Calculated properties

- product complex of the gas-phase protolysis Co(tmeda)Cl2 + HI → Co(tmeda)ClI + HCl, quartet; tmeda: tetramethylethylenediamine: ωB97M-V//ωB97X-D3(BJ) (remark: not checked against measurements) enthalpy at 298 K relative to the separated reactants -44.6 kJ/mol
- clean (0001) facet of Ru, reaction C2F3O2* → CF3* + CO2 at a full inhibitor layer of CF3COOH (bound by CF3COOH → C2O2F3* + ½ H2; 6.3 per nm²), 1.57 nm² supercell: rev-vdW-DF2//r2SCAN+rVV10 (remark: r2SCAN+rVV10 missed its lab check on layers' densities and losses; other bonds change too; the gaseous product is hardly bound there) reaction energy (to the adsorbed products) 1.53 eV
- low-density a-InGaZnO₄ (ρ = 5.53 g/cm³), In atom (bonded to 6 O; to 5 O without the defect; 3.66 Å from the defect) at an O vacancy (charge +2; the missing O was bonded to 1 In, 2 Ga and 1 Zn; nearest metals In at 2.4 Å, Ga at 2.5 Å, Zn at 2.5 Å, Ga at 2.7 Å and Ga at 3.3 Å): LAK on r2SCAN geometries (remark: such values missed their lab check, which had only other elements; a learned potential made the glass) quadrupole coupling C_Q of ¹¹⁵In -141 MHz
- a free-standing (010) film of 6 cation layers cut from polar orthorhombic (Pca21) ZrO2, polar axis c, with 2 HCl taken up on each face per 27 Å² cell: r2SCAN+rVV10 (remark: not checked against measurements) surface stress along the cell's 5.08 Å edge (positive if tensile) -1.51 N/m, surface stress perpendicular to the cell's 5.08 Å edge (positive if tensile) -1.88 N/m, magnitude of the shear surface stress along the cell's 5.08 Å edge 0.01 N/m
- bare W(110), MoO2Cl2 adsorbed on a full inhibitor layer of butylphosphonic acid (bound by BuPO3H2 → PC4H10O3* + ½ H2; 5.4 per nm²), 1.48 nm² cell: transition-state theory on r2SCAN+rVV10 (remark: not checked against measurements; the adsorbed precursor is ionized, so this holds only at about one per cell; with estimated vibrations) Arrhenius activation energy of molecular desorption (400 °C) 0.95 eV, log10 of the prefactor of molecular desorption in s⁻¹ (400 °C) 16.4, log10 of the rate constant of molecular desorption in s⁻¹ (250 °C) 7.2, log10 of the rate constant of molecular desorption in s⁻¹ (400 °C) 9.3, log10 of the rate constant of molecular desorption in s⁻¹ (550 °C) 10.6
- the gas-phase ion-pair formation e⁻ + GeMe2I → GeMe2⁺ + I⁻ + e⁻: CCSD(T)//ωB97X-D3(BJ) (remark: not checked against measurements) thermochemical threshold energy at 0 K 6.85 eV
- isolated neutral Tc–W atom pair, lowest state identified, spin-unrestricted SCF: scalar-relativistic ωB97M-V (remark: unlike r2SCAN's) net number of unpaired spins (0.8 Å apart) 1
- AsGaIn≡As• defect near the interface of Al₂O₃ on As-ended In₀.₅Ga₀.₅As(001), 1.4 Å into the In0.5Ga0.5As from interface 2, the lower As-terminated (001) face of In0.5Ga0.5As against Al2O3, total charge 0, reaction: among the atoms of As• + HF, a step that breaks As-H and forms As-H: HISS (remark: one path at one site in one model; a more direct path may be much lower; the dangling bond's spin starts on another atom; more than one step, with one saddle converged; the products have a lower arrangement; not checked against measurements) reverse barrier 2.46 eV
- bare monoclinic HfO₂(001) substrate, ordered monolayer of the alcohol C12H26O (R-OH → RO* + H*, R = dodecyl, H* on a surface anion), areal density 2.53 nm⁻², 2-molecule supercell: optB88-vdW on rev-vdW-DF2 geometries (remark: this kind of calculation missed its lab check; such changes were mostly too negative; includes a rearrangement of the surface) change in work function on coating (the step in the vacuum level, with no band bending) -0.97 eV
- 4H-carborundum, F-for-C substitution (FC), 4H polytype, charge 0, Cs symmetry, local vibrational mode: the only one, mainly a stretch of Si-F, in a phonon gap: r2SCAN (remark: its lab check passed, but had no case like this) isotope shift of the harmonic wavenumber (³⁰Si in place of ²⁸Si at a Si 1.65 Å from the defect's F) -8.4 cm-1
- the gas-phase reaction Al(CH3CH(CH3)O)(N(CH3)2)2 → Al(CH3CH(CH2)O)(N(CH3)2) + HN(CH3)2: RPBE//PBE0-D3(BJ) (remark: the same calculation in ωB97M-V missed its lab check on main-group barriers) activation enthalpy at 298 K (one step) 147.6 kJ/mol
- 5-fold site on the ScF₃(100) surface, reaction Sc* + 3 F* + Zn(C2H5)2(g) → Sc vacancy + ScF2(C2H5)(g) + ZnF(C2H5)(g) at a top Sc atom (originally bonded to 5 F), 1.62 nm² surface cell: r2SCAN+rVV10 (remark: this method missed its lab check on which materials etch; the vacancy's form may be peculiar to r2SCAN+rVV10) overall reaction energy per atom removed 6.66 eV
- O interstitial in amorphous In-Ga-O (In:Ga = 2:1), site hosting a peroxide anion at net defect charge 0, cation–O distances 1.98 Å (Ga) and 2.26 Å (In) for one atom, 2.22 and 2.24 Å (both In) for the other, electron chemical potential at the CBM, ½O₂ reference state: HSE06 (remark: a learned potential made the glass; not checked against measurements, and a related check on crystals missed; one site in one model) formation energy (charge 0) 0.96 eV, formation energy (charge -2) -0.53 eV
- gas-phase dissociative electron attachment e⁻ + GaMeI2 → GaMeI + I⁻: PBE0-D3(BJ)//ωB97X-D3(BJ) (remark: not checked against measurements) thermochemical threshold energy at 0 K 0.12 eV
- LaF3(0001), reaction La* + F* + H2O(g) → La(OH)* + HF(g) at a top La atom (originally bonded to 9 F), 1.33 nm² cell: ωB97M-V//r2SCAN+rVV10 (remark: not checked against measurements) reaction energy of the ligand's uptake 0.56 eV
- a-In-Zn-O (cation ratio In:Zn = 1:5), O atom (bonded to 4 Zn at 1.91 to 2.17 Å), non-defective cell, melt-quench realization 2: HSE06 on r2SCAN geometries (remark: such values missed their lab check; a learned potential made the glass) quadrupole coupling C_Q of ¹⁷O 2.43 MHz
- clean (111) facet of Pt, reaction MoOF4 → MoOF3* + F*, 1.07 nm² supercell: r2SCAN+rVV10 (remark: its electronic state is in doubt) Mo-F distance at the transition state (a bond that the reaction breaks) 2.84 Å, lower bound on the transition state's imaginary frequency 89 cm-1
- m-phase ZrO₂ (P21/c) with a titanium content of 6.25% of all cations, Zr₃₀Ti₂O₆₄ SQS supercell, one configuration, matched to the polar phase's (001) plane at 0% biaxial strain, own lowest-energy orientation: r2SCAN+rVV10 mean Born effective charge of Ti 5.18 e, mean Born effective charge of Zr 5.32 e, mean Born effective charge of O -2.66 e
- tetragonal barium metatitanate, B-for-Ti substitution (BTi): DD-RSH-CAM (remark: the perfect host is probably unstable at 0 K; this charge state isn't settled) distance from the B atom to its nearest neighbour, O (charge +3) 1.41 Å, displacement of the B atom from the lattice site (charge +3) 1.09 Å, distance from the B atom to its nearest neighbour, O (charge +2) 1.42 Å, displacement of the B atom from the lattice site (charge +2) 0.88 Å, distance from the B atom to its nearest neighbour, O (charge -1) 1.37 Å, displacement of the B atom from the lattice site (charge -1) 0.99 Å
- free-standing (100) film of 3 cation layers cut from body-centred tetragonal (P42/mnm) ZnO, indexing cell: 5.5 × 5.5 × 3.3 Å, adsorbates: none: r2SCAN+rVV10 (remark: not checked against measurements; the k-mesh can miss a band edge) electron affinity (from the bulk band edge, mean of both faces) 4.83 eV
- regular Al-O bond near the interface of Al2O3 on Ga-terminated GaAs(001), 1.2 Å into the amorphous Al2O3 from interface 1, the upper cation-terminated (001) face of GaAs against Al2O3, total charge 0, reaction: Al-O + H2 → Al-H + H-O: r2SCAN+rVV10 (remark: one path at one site in one model; not checked against measurements) forward barrier 0.77 eV, reverse barrier 0.25 eV, reaction energy (final less initial state) 0.53 eV
- the gas-phase reaction InCl2(Me-amd) → InCl(Me-amd) + Cl, Me-amd: N,N'-dimethylacetamidinato: PBE0-D3(BJ) In-Cl distance to the leaving ligand in the reactant 2.327 Å, total Wiberg-Mayer bond order to the leaving ligand 0.86, relaxed force constant of the bond that breaks 204 N/m, Bader charge on the leaving ligand in the reactant -0.61 e, electronic dissociation energy to unrelaxed fragments 401 kJ/mol
- aqueous cleavage of the Si-N bond of Si(OH)-NH at a corner of the cage Si4(NH)6, whose other corners bear H (a cluster model of silicon nitride) by water, model with 3 extra explicit waters, reacting directly in pure water without forming an adduct: ωB97M-V/SMD//B3LYP-D4 (remark: this method missed its lab check; the change with temperature is unreliable; ωB97M-V's Si-N barriers are far below those from measured etch rates) Gibbs energy barrier at 80 °C (largest rise from the reactants or any minimum reached first) 67.2 kJ/mol, log10 of the Eyring rate per bond in s⁻¹ (80 °C, in pure water) 2.9, Gibbs energy barrier at 160 °C (largest rise from the reactants or any minimum reached first) 81.5 kJ/mol, log10 of the Eyring rate per bond in s⁻¹ (160 °C, in pure water) 3.1
- isolated neutral Sb–Xe atom pair, lowest state found, E(AB) − E(A) − E(B): scalar-relativistic ωB97M-V (remark: not checked against measurements) interaction energy (3.75 Å apart) 0.040 eV, interaction energy (4 Å apart) 0.000 eV